DFT results

We ran PBE on ordered Ga0.5Al0.5As0.5Sb0.5 (space group R3m, #160) ((0001) biaxial strain, ε = +2%) and found that its mean atomic volume is 28 Å³/atom.